Calculated properties

compound & system & method & remark & result \\
\hline
thermal ALD of Ti$_{5}$Si$_{3}$ on Si/Ti-terminated Ti$_{5}$Si$_{3}$(0001) from Ti(CH$_{3}$CH(CH$_{3}$)O)4, then SiH$_{2}$Cl$_{2}$ & doses: 10 Pa for 2 s then 100 Pa for 10 s, with 5 s purges & a mean-field microkinetic model on r2SCAN+rVV10//rev-vdW-DF2 (worse than guessing on published processes) & this model missed its lab check; the model has no sink for the precursor's carbon, so any that stays limits growth; some by-products' volatility is assumed; no growth of Ti5Si3, with solid TiCl3 favoured; that may be false, as this functional puts deposition too far uphill & net Si gain per ALD cycle at a substrate temperature of 100 °C 0.00 atoms/nm²; net Ti gain per ALD cycle at a substrate temperature of 100 °C 0.00 atoms/nm² \\
thermal ALD of TiSi2 on Si/Ti-terminated C54-TiSi2(131) (axes a < b < c) from Ti(CH3CH(CH3)O)4, then SiH3CH3 & doses: 10 Pa for 2 s then 100 Pa for 10 s, with 5 s purges & a mean-field microkinetic model on RPBE//rev-vdW-DF2 (worse than guessing on published processes) & this model missed its lab check; growth from the precursor alone may be false; the model has no sink for the precursor's carbon, so any that stays limits growth; saturation is unsure, as dense layers rebuild the surface; no growth of TiSi2, with solid SiC favoured; that may be false, as this functional puts deposition too far uphill; the precursor alone deposits more if its residues can form a compound & net Si gain per ALD cycle at a substrate temperature of 300 °C 0.00 atoms/nm²; net Ti gain per ALD cycle at a substrate temperature of 300 °C 0.00 atoms/nm²; net Si gain per ALD cycle at a substrate temperature of 400 °C 0.00 atoms/nm²; net Ti gain per ALD cycle at a substrate temperature of 400 °C 0.00 atoms/nm² \\